Simulation summary

MgSc2Cu (P4/mmm); HSE06; lowest optical-branch frequency at the BZ center (negative for an imaginary mode): 134.9 1/cm
MgHg4S4Se (R3m), biaxially strained by +1.6% in the (0001) plane; BEEF-vdW; lowest optical-branch frequency at the BZ center (negative for an imaginary mode): 15.88 1/cm
carbon disulphide (Cmce), under 3 GPa; PET-OMAD-S+D3(BJ) (machine-learned potential) (remark: doubtful: it relaxed to a cell whose proportions differ from the given one's by over 8%); lowest optical-branch frequency at the BZ center (negative for an imaginary mode): 62.76 1/cm
CaYIr2Ga (Imm2), +3% [001]/[100] shear strain; PBEsol; lowest optical-branch frequency at the BZ center (negative for an imaginary mode): 88.72 1/cm